Hg3Cu2Pt3 (space group P4mm, tetragonal), biaxial ε∥ = +0.5%, (001) plane by PBEsol -> density of states within about 0.2 eV of the Fermi level 0.350 states/eV per atom, energy relative to the unstrained cell 0.145 meV/atom, mean in-plane stress, positive in tension 0.551 GPa